Computed values

* BaPt2As2 (P4/nmm): r2SCAN magnetic moment per atom 0.00 μB per atom
* Sc4TiN5 (C2/m): r2SCAN magnetic moment per atom 0.00 μB per atom
* Li2SrSiSe4 (I-42m): r2SCAN magnetic moment per atom 0.00 μB per atom
* HgInAsSe (P-4m2): r2SCAN+rVV10 magnetic moment per atom 0.00 μB per atom